| crystal | functional | remark | result |
|---|---|---|---|
| interstitial O in amorphous In-Ga-Zn oxide (In:Ga:Zn = 2:1:3) | HSE06 hybrid DFT | a learned potential made the glass; not checked against measurements; it may sooner change its charge at some sites; a lower hop is often missed; the sites that gave a value needn't be typical | standard deviation over sites of the lowest single-hop barrier (charge -2, the spare oxide ion moves on) 0.48 eV |
| Cl_O defect in a-Ga-Zn-O (Ga/Zn = 1/1) | HISS | a learned potential made the glass; not checked against measurements; a lower hop is often missed; one hop doesn't show how mobile it is | standard deviation over sites of the lowest single-hop barrier (charge +1, Cl moves to another place) 0.57 eV |
| interstitial chlorine in amorphous indium zinc oxide (In:Zn = 1:5) | DD-PBE0 | a learned potential made the glass; not checked against measurements; a lower hop is often missed; one hop doesn't show how mobile it is | standard deviation over sites of the lowest single-hop barrier (charge -1, Cl moves to another place) 0.36 eV |
| Cl_O defect in a-In-Zn-O (In/Zn = 2/1) | HSE06 (relaxed in HSE06) | a learned potential made the glass; not checked against measurements; only 4 of 8 sites gave a value; a lower hop is often missed; one hop doesn't show how mobile it is; the sites that gave a value needn't be typical | standard deviation over sites of the lowest single-hop barrier (charge +1, Cl moves to another place) 0.96 eV |